Computed values

## Rb2SrMgSb2 [P-4m2], on the lattice of Rb2CaMgSb2
HSE06 hybrid DFT results
calculated energy band gap: 1.76 eV

## tetragonal TiRh2Ge2 [I4/mmm, No. 139], (001) biaxial strain, ε = +1%
DFT-LDA results
calculated energy band gap: 0.00 eV

## orthorhombic Sr4Au4As3P [Imm2, No. 44]
r2SCAN meta-GGA results
remark: doubtful: it includes the strain energy of another functional's geometry
E_form: -0.95 eV/atom

## monoclinic Ca2HfZrSbP3 [Pm, No. 6], +1% biaxial strain parallel to (001), zero out-of-plane strain
r2SCAN+SOC results
density of states N(E) averaged over approximately E_F ± 0.2 eV: 0.135 states/eV per atom

## ZnCd4SSe4 [Imm2], +1.5% shear strain between [100] and [010]
Stillinger-Weber (force field) results
remark: without LO-TO splitting
highest Γ-point phonon frequency: 411 1/cm

## cubic YAl [Pm-3m, No. 221]
PET-OMat-S (machine-learned potential) results
volume per atom: 23.3 Å³ per atom

## hexagonal Ti6InBi [P-6m2, No. 187]
GGA-PBEsol results
E_form: -0.17 eV/atom

## tetragonal Hg2GeSiAs4 [I-4, No. 82], uniaxially strained by +1% along [001]
PET-OMat-S (machine-learned potential) results
volume per atom: 25.9 Å³ per atom

## AgAlSiS4 [I-4], -0.5% biaxial strain in the (001) plane
r2SCAN meta-GGA results
unit-cell edge length a: 5.703 Å
c lattice constant: 9.485 Å
calculated density: 3.134 g cm⁻³
average distance from each atom to its closest neighbor: 2.211 Å
min. Si–1NN distance: 2.134 Å
first-shell Si bond distance (max.): 2.134 Å

## RhO2F6 [P-1], at 8 GPa
rVV10 results
remark: without LO-TO splitting
highest Γ-point phonon frequency: 1613 1/cm

## Zr3TiTa4Si4 [Amm2]
PET-OMAD-S (machine-learned potential) results
Debye temperature (elastic): 305.5 K

## monoclinic InGaB3As5 [Cm, No. 8]
GGA-PBEsol results
E_form: 0.08 eV/atom

## hexagonal Li2Ba2SbAs [P-6m2, No. 187]
GGA-PBEsol results
hole conductivity effective mass (directional harmonic mean): 0.192 m₀
G_H: 26.34 GPa
Hill-averaged Young's modulus: 63.38 GPa
elastic stiffness coefficient c11: 75.80 GPa
elastic stiffness coefficient c12: 16.45 GPa

## orthorhombic GaAlB2As4 [Amm2, No. 38]
GGA-PBEsol results
volume per atom: 17.9 Å³ per atom

## tetragonal aluminum nitride (AlN) [P4_2/mnm, No. 136], (110) biaxial strain, ε = -2%
r2SCAN meta-GGA results
strain energy: 13.40 meV per atom
average in-plane stress (σ_xx + σ_yy)/2 (tensile > 0): -9.915 GPa

## orthorhombic V2NbCN2 [Imm2, No. 44]
rev-vdW-DF2 results
density of states N(E) averaged over approximately E_F ± 0.4 eV: 0.321 states/eV per atom